DFT results

MnFe2CoNi6 (P21/m) was studied in r2SCAN meta-GGA, where its density ρ equals 8.630 g cm⁻³, its average distance from each atom to its closest neighbor equals 2.462 angstrom, its lattice parameter along the a axis equals 7.899 angstrom, its lattice parameter b equals 3.559 angstrom, its unit cell dimension c equals 7.908 angstrom and its cell angle beta (conventional cell) equals 90.24 °. Within r2SCAN meta-GGA, La2Pd5Pt3Al6 (Pm) is found to have a density ρ of 9.131 g cm⁻³, an average distance from each atom to its closest neighbor of 2.621 angstrom, a lattice parameter along the a axis of 7.406 angstrom, a lattice parameter b of 4.277 angstrom, a unit cell dimension c of 9.269 angstrom and a cell angle beta (conventional cell) of 105.4 °. Within DFT (PBEsol), Ni₁₂In₂AlGa (I4/mmm) is found to have a density ρ of 9.126 g cm⁻³, an average distance from each atom to its closest neighbor of 2.493 angstrom, a lattice parameter along the a axis of 5.121 angstrom, a unit cell dimension c of 14.30 angstrom, a mean Ga–neighbor distance (12 nearest neighbors) of 2.500 angstrom and a mean Al–neighbor distance (12 nearest neighbors) of 2.500 angstrom. Within DFT (PBEsol), Pu4O4ICl3 (I4mm) is found to have a density ρ of 8.928 g cm⁻³, an average distance from each atom to its closest neighbor of 2.551 angstrom, a lattice parameter along the a axis of 5.467 angstrom, a unit cell dimension c of 15.85 angstrom, a mean Cl–neighbor distance (18 nearest neighbors) of 3.538 angstrom and a mean I–neighbor distance (18 nearest neighbors) of 3.638 angstrom. La₂FeMoCu₂Al₁₀ (C2) was studied in DFT (PBEsol), where its density ρ equals 4.857 g cm⁻³, its average distance from each atom to its closest neighbor equals 2.521 angstrom, its lattice parameter along the a axis equals 8.304 angstrom, its lattice parameter b equals 9.717 angstrom, its unit cell dimension c equals 7.979 angstrom and its cell angle beta (conventional cell) equals 118.6 °. Within HSE06 hybrid DFT, HfTi₃O₈ (Immm) is found to have a density ρ of 5.735 g cm⁻³, an average distance from each atom to its closest neighbor of 1.953 angstrom, a lattice parameter along the a axis of 6.038 angstrom, a lattice parameter b of 6.540 angstrom, a unit cell dimension c of 6.600 angstrom and a mean Ti–neighbor distance (6 nearest neighbors) of 1.963 angstrom. AlGa₃TeSeS₂ (Cm) was studied in r2SCAN+D3(BJ), where its density ρ equals 4.298 g cm⁻³, its average distance from each atom to its closest neighbor equals 2.405 angstrom, its lattice parameter along the a axis equals 16.25 angstrom, its lattice parameter b equals 3.754 angstrom, its unit cell dimension c equals 6.472 angstrom and its cell angle beta (conventional cell) equals 97.22 °. MgZnAg4Si2S8 (Amm2) was studied in HSE06 hybrid DFT, where its density ρ equals 4.043 g cm⁻³, its average distance from each atom to its closest neighbor equals 2.276 angstrom, its lattice parameter along the a axis equals 7.606 angstrom, its lattice parameter b equals 7.598 angstrom, its unit cell dimension c equals 11.85 angstrom and its mean Mg–neighbor distance (4 nearest neighbors) equals 2.460 angstrom. Within HSE06 hybrid DFT, AlGa₅PAs₂Sb₃ (Cm) is found to have a density ρ of 5.038 g cm⁻³, an average distance from each atom to its closest neighbor of 2.476 angstrom, a lattice parameter along the a axis of 13.77 angstrom, a lattice parameter b of 4.154 angstrom, a unit cell dimension c of 11.74 angstrom and a cell angle beta (conventional cell) of 115.3 °. Within DFT (PBEsol), Y2LuAu5 (Amm2) is found to have a density ρ of 13.14 g cm⁻³, an average distance from each atom to its closest neighbor of 2.889 angstrom, a lattice parameter along the a axis of 3.691 angstrom, a lattice parameter b of 12.41 angstrom, a unit cell dimension c of 7.382 angstrom and a mean Y–neighbor distance (8 nearest neighbors) of 3.018 angstrom. Within r2SCAN meta-GGA, Al₃GaP₄S₁₂Se₄ (P1) is found to have a density ρ of 2.842 g cm⁻³, an average distance from each atom to its closest neighbor of 2.115 angstrom, a lattice parameter along the a axis of 8.027 angstrom, a lattice parameter b of 8.848 angstrom, a unit cell dimension c of 9.924 angstrom and a mean Al–neighbor distance (4 nearest neighbors) of 2.306 angstrom. Ni5AlSeS (Cmcm) was studied in r2SCAN+rVV10, where its density ρ equals 6.455 g cm⁻³, its average distance from each atom to its closest neighbor equals 2.271 angstrom, its lattice parameter along the a axis equals 4.986 angstrom, its lattice parameter b equals 17.85 angstrom, its unit cell dimension c equals 4.988 angstrom and its mean Se–neighbor distance (4 nearest neighbors) equals 2.309 angstrom. Within r2SCAN meta-GGA, Ca₄Mg₆ZnIn₃ (P1) is found to have a density ρ of 3.213 g cm⁻³, an average distance from each atom to its closest neighbor of 3.013 angstrom, a lattice parameter along the a axis of 6.071 angstrom, a lattice parameter b of 7.831 angstrom, a unit cell dimension c of 8.956 angstrom and a mean Zn–neighbor distance (10 nearest neighbors) of 3.108 angstrom. Ba₄HfSnRu₂O₁₂ (R3̄m) was studied in r2SCAN meta-GGA, where its density ρ equals 7.117 g cm⁻³, its average distance from each atom to its closest neighbor equals 2.186 angstrom, its lattice parameter along the a axis equals 5.850 angstrom, its unit cell dimension c equals 29.30 angstrom, its mean Ru–neighbor distance (6 nearest neighbors) equals 2.017 angstrom and its mean Sn–neighbor distance (6 nearest neighbors) equals 2.074 angstrom. Sr₂Si₂S₅O (I4/mmm) was studied in r2SCAN meta-GGA, where its density ρ equals 3.678 g cm⁻³, its average distance from each atom to its closest neighbor equals 2.334 angstrom, its lattice parameter along the a axis equals 6.769 angstrom, its unit cell dimension c equals 8.035 angstrom, its mean O–neighbor distance (2 nearest neighbors) equals 1.712 angstrom and its mean S–neighbor distance (2 nearest neighbors) equals 2.390 angstrom. Within HSE06 hybrid DFT, BaSrCu₂O₈ (P1) is found to have a density ρ of 4.769 g cm⁻³, an average distance from each atom to its closest neighbor of 1.749 angstrom, a lattice parameter along the a axis of 4.625 angstrom, a lattice parameter b of 5.880 angstrom, a unit cell dimension c of 6.300 angstrom and a mean Ba–neighbor distance (6 nearest neighbors) of 2.687 angstrom. Ti3NbCo8Al4 (Pm-3m) was studied in DFT (PBEsol), where its density ρ equals 6.962 g cm⁻³, its average distance from each atom to its closest neighbor equals 2.503 angstrom, its lattice parameter along the a axis equals 5.795 angstrom, its mean Ti–neighbor distance (8 nearest neighbors) equals 2.505 angstrom and its mean Nb–neighbor distance (8 nearest neighbors) equals 2.522 angstrom. Co₃Ni₂AgAl₁₅ (Cm) was studied in DFT (PBEsol), where its density ρ equals 4.494 g cm⁻³, its average distance from each atom to its closest neighbor equals 2.512 angstrom, its lattice parameter along the a axis equals 4.890 angstrom, its lattice parameter b equals 8.470 angstrom, its unit cell dimension c equals 14.49 angstrom and its cell angle beta (conventional cell) equals 96.53 °. Within DFT (PBEsol), Zn₂Si₂As₃P (C2) is found to have a density ρ of 4.444 g cm⁻³, an average distance from each atom to its closest neighbor of 2.326 angstrom, a lattice parameter along the a axis of 12.10 angstrom, a lattice parameter b of 5.544 angstrom, a unit cell dimension c of 5.523 angstrom and a cell angle beta (conventional cell) of 116.8 °. Ni₆Au₂Sn₇Pb₅ (Pm) was studied in r2SCAN meta-GGA, where its density ρ equals 10.33 g cm⁻³, its average distance from each atom to its closest neighbor equals 2.677 angstrom, its lattice parameter along the a axis equals 7.572 angstrom, its lattice parameter b equals 4.344 angstrom, its unit cell dimension c equals 13.01 angstrom and its cell angle beta (conventional cell) equals 101.0 °. Within r2SCAN+D3(BJ), NbV₂S₆ (Cm) is found to have a density ρ of 3.921 g cm⁻³, an average distance from each atom to its closest neighbor of 2.383 angstrom, a lattice parameter along the a axis of 5.603 angstrom, a lattice parameter b of 9.704 angstrom, a unit cell dimension c of 6.311 angstrom and a cell angle beta (conventional cell) of 107.1 °. Sr₃LiPd₃ (Cmcm) was studied in r2SCAN meta-GGA, where its density ρ equals 5.512 g cm⁻³, its average distance from each atom to its closest neighbor equals 2.881 angstrom, its lattice parameter along the a axis equals 4.404 angstrom, its lattice parameter b equals 11.14 angstrom, its unit cell dimension c equals 14.47 angstrom and its mean Li–neighbor distance (4 nearest neighbors) equals 2.641 angstrom. Within r2SCAN meta-GGA, Hf₃B₂ (P4/mbm) is found to have a density ρ of 12.73 g cm⁻³, an average distance from each atom to its closest neighbor of 2.279 angstrom, a lattice parameter along the a axis of 6.451 angstrom, a unit cell dimension c of 3.493 angstrom and a mean Hf–neighbor distance (6 nearest neighbors) of 2.648 angstrom. Bi₄Te₃S₃ (Pmn2₁) was studied in HSE06+D3, where its density ρ equals 6.940 g cm⁻³, its average distance from each atom to its closest neighbor equals 2.739 angstrom, its lattice parameter along the a axis equals 4.145 angstrom, its lattice parameter b equals 13.23 angstrom, its unit cell dimension c equals 11.48 angstrom and its mean S–neighbor distance (3 nearest neighbors) equals 2.804 angstrom.